First-principles data

An In atom (with a share of the trapped electrons; neighbours O at 2.13, 2.15, 2.21, 2.40 and 2.43 Å; nearest metal In at 2.84 Å; 3.62 Å from the defect) at interstitial H (charge -1; as a hydroxyl; nearest metals Zn at 2.4 Å, Zn at 2.5 Å, In at 2.6 Å, Zn at 3.0 Å and Ga at 3.4 Å) in am-InGaZnO4 was studied in r2SCAN meta-GGA (remark: such values missed their lab check, which had only other elements; a learned potential made the glass; metals trap two of the electrons, and in HSE06 such forms are almost never as stable as charge +1), where its ¹¹⁵In quadrupolar coupling constant C_Q equals 188 MHz and its quadrupolar asymmetry equals 0.53.